DFT results

- ZnPd$_{3}$Y$_{2}$Si$_{4}$ (P$\bar{4}$m2), nickel at the palladium position (5-fold site), substitution level 1/12: DFT-HSE06 DOS within ~0.4 eV of E$_{F}$ 0.272 states/eV per atom
- Co$_{2}$Cs$_{4}$Se$_{3}$SF$_{2}$ (Cm): DFT-r2SCAN (remark: doubtful) reciprocal of the direction-averaged inverse hole effective mass 1.605 m_e
- TaFeBa$_{2}$O$_{6}$ (P4/mmm), neutral iron on the barium site, 30-site supercell: PBEsol+DMFT (remark: not the ground state; doubtful: the run may have ended in a false, metastable or unconverged electronic or spin state) maximum long-time d-shell magnetic moment in the paramagnetic phase 4.817 μB, largest instantaneous d-shell moment m$_{inst}$ 4.834 μB
- Al$_{12}$Cr, (001)-cut slab, t ≈ 8 Å, outermost Al atoms replaced with Si: DFT-HSE06 calculated bandgap 0.00 eV
- Cu$_{9}$NiPt$_{2}$ (P$\bar{3}$m1), gallium at the platinum position, substitution level 1/6: DFT-PBEsol substitution energy E$_{sub}$ -0.41 eV
- ZrPtSi (P63mc): WC DOS within ~0.4 eV of E$_{F}$ 0.268 states/eV per atom
- TaWSSe3 (P-3m1), Sb substituting for Se (site 2 of 3), 1 in 18: optB88-vdW (remark: doubtful: it includes the strain energy of another functional's geometry) substitution energy E$_{sub}$ 2.15 eV
- Au$_{4}$Pd$_{3}$Y (Immm): r2SCAN+SOC (remark: doubtful: it includes the strain energy of another functional's geometry) formation energy -0.50 eV/atom
- Ag2ZnSiO4 (I-4): MACE-MPA-0+D3(BJ) (machine-learned potential) (remark: without LO-TO splitting) ω$_{max}$(Γ) 843 cm^-1
- InCu$_{4}$Ca (F$\bar{4}$3m), neutral calcium vacancy, 24-site supercell, all Δμ = 0 relative to the elemental phases: r2SCAN+SOC (remark: doubtful: it includes the strain energy of another functional's geometry) energy of formation 2.16 eV
- In$_{2}$Rh (P$\bar{6}$2m): DFT-PBEsol lowest optical-branch frequency at the BZ center (negative for an imaginary mode) 80.90 cm^-1
- Ti$_{8}$CN$_{3}$ (P$\bar{4}$m2), sulfur at the nitrogen position (site 1 of 2), substitution level 1/6: LAK DOS within ~0.4 eV of E$_{F}$ 0.488 states/eV per atom
- PbLi$_{2}$F$_{6}$ (P$\bar{3}$1m): DFT-r2SCAN calculated minimum direct band gap 3.875 eV
- HgCd$_{3}$S$_{2}$Te$_{2}$ (P3m1), (11$\bar{2}$0) facet, film 6.5 angstroms in thickness: AM05 calculated minimum direct band gap 1.799 eV
- AgZr$_{3}$ (Pm$\bar{3}$n), palladium at the silver position, x_Pd = 12.5%: vdW-DF2 DOS within ~0.4 eV of E$_{F}$ 1.291 states/eV per atom
- Mg5Ni (P4/mmm), (110) surface, 8.8 Å film: r2SCAN+rVV10 DOS within ~0.2 eV of E$_{F}$ 0.525 states/eV per atom